DFT results

[r2SCAN] PdIn (space group C2/m), H(i): binding energy of a single interstitial H atom = -0.42 eV, relaxation volume of one H interstitial = 4.3 Å³, net cell magnetic moment change ΔM for one added H atom = 0.00 μB
[B3LYP] Cu16SnSi7O24 (space group P1): calculated energy gap including spin-orbit interaction = 2.48 eV, D_calc = 4.31 g/cm^3, E_compound − E_competing phases = 140 meV atom⁻¹
[r2SCAN] brannerite-type ZnV2O6: magnetic moment = 0.0 μB per atom
[r2SCAN] CaMgHf2O6 (space group Pmc21): magnetic moment = 0.0 μB per atom
[RPBE] ScGa2Al(111) (space group P4/mmm), slab: large: adsorption energy of atomic hydrogen at the GGA-RPBE level = -0.17 eV, CO adsorption energy using the revised PBE functional of Hammer, Hansen and Nørskov = -0.76 eV, RPBE adsorption energy of H relative to that of CO = 0.60 eV
[r2SCAN+rVV10] α-RhBi4: magnetic moment = 0.0 μB per atom
[r2SCAN+rVV10] RhCuGa2 (space group P21), (010) surface: surface energy per unit area = 1.6 J/m²
[r2SCAN+U] α-MoO3(001): surface energy per unit area = 0.4 J/m²
[DD-r2SCANH with spin-orbit coupling] Al2Te3 (space group Cmc21): calculated energy band gap = 2.5 eV; vs experiment: Al2Te3 (phase not stated): band gap = 2.5 eV
[r2SCAN] Mo3N4 (space group P63/m): D_calc = 6.81 g/cm^3, E_compound − E_competing phases = 148 meV atom⁻¹, cohesive energy of the solid = 5.56 eV/atom, Fermi-level density of states = 0.32 per eV per atom
[r2SCAN] TlTaF6 (space group R-3): weighted surface energy of the Wulff shape = 0.12 J/m², proportion of the equilibrium particle surface occupied by the dominant facet type = 55 %, degree of flatness of the equilibrium particle shape = 1, Wulff shape elongation = 1.05, Wulff crystal sphericity = 0.90, formation energy of a 5-nanometer particle = -3.193 eV/atom
[r2SCAN] Th5N6H2 (space group R-3m): E_f = -1.6 eV/atom
[r2SCAN+U+rVV10] Cr18Si5O33(CH3)5(BO3) (space group P3): maximum local magnetic moment = 2.38 μB, Js = 0.00 T, ferromagnetic stabilization energy relative to the lowest competing magnetic order = -84 meV per magnetic atom
[r2SCAN] Ti3VO6 (space group Pc): calculated energy band gap = 0.0 eV
[HSE06] RbLaZrO4 (space group P-421m): calculated minimum direct band gap = 5.06 eV
[r2SCAN+rVV10] Rh2SnAs(10-1) (space group P21): surface energy per unit area = 0.8 J/m²